TaTi5O12 (space group C2/m), neutral titanium vacancy defect (Vac_Ti) (site 1 of 3), 36-atom supercell, referenced to the pure elements
functional: MACE-MPA-0 (machine-learned potential)
defect formation energy: 8.4 eV

Fr2ScTlBr6 (space group Fm-3m), neutral Tl interstitial, 30-atom cell, from the pure elements
functional: DFT-PBEsol
defect formation energy: 2.0 eV

ordered BaMg0.5Zn1.5Ga2 (space group P-4m2), neutral barium self-interstitial (Ba_i), 30-atom supercell, referenced to the pure elements
functional: PET-MAD-S 1.6 (machine-learned potential)
defect formation energy: 3.1 eV

Ga8TeSe5S2 (space group Pm), neutral Ga vacancy (site 5 of 8), 32-atom cell, from the pure elements
functional: r2SCAN+D3(BJ)-ATM
remark: doubtful: it includes the strain energy of another functional's geometry
defect formation energy: 2.7 eV

IrB3 (space group P63/mmc), neutral iridium vacancy defect (Vac_Ir), iridium-rich, 32 atoms/cell
functional: r2SCAN+D3(BJ)+SOC
defect formation energy: 0.4 eV

AlBNP (space group Pmc21), neutral aluminum vacancy defect (Vac_Al), 64-atom supercell, referenced to the pure elements
functional: r2SCAN+D3(BJ)-ATM
remark: doubtful: the cell isn't fully relaxed
defect formation energy: 4.5 eV

MgPt2 (space group I41/amd), neutral platinum-on-magnesium antisite (Pt_Mg), magnesium-rich, 24 atoms/cell
functional: r2SCAN+SOC
remark: doubtful: it includes the strain energy of another functional's geometry
defect formation energy: 2.6 eV

Rh2AgSe4 (space group I41/amd), neutral rhodium-on-silver antisite (Rh_Ag), 28-atom supercell, referenced to the pure elements
functional: DFT-HSE06
remark: doubtful: it includes the strain energy of another functional's geometry
defect formation energy: -0.1 eV

TaMo3Se4Te4 (space group Cm), neutral molybdenum vacancy defect (Vac_Mo) (site 1 of 3), 24-atom supercell, referenced to the pure elements
functional: r2SCAN+rVV10
defect formation energy: 3.8 eV

CoAl3 (space group P63/mmc), neutral aluminum-on-cobalt antisite (Al_Co), aluminum-rich, 32 atoms/cell
functional: AM05
remark: doubtful: it includes the strain energy of another functional's geometry
defect formation energy: 2.4 eV

Ga3Al3As4Sb2 (space group Pmm2), neutral aluminum self-interstitial (Al_i), 24-atom supercell, referenced to the pure elements
functional: DFT-PBEsol
defect formation energy: 2.3 eV

YGaAl6N8 (space group P-42m), neutral N vacancy (next to 3 Al and 1 Y), 32-atom cell, from the pure elements
functional: DFT (LDA)
remark: doubtful: it includes the strain energy of another functional's geometry
defect formation energy: 5.4 eV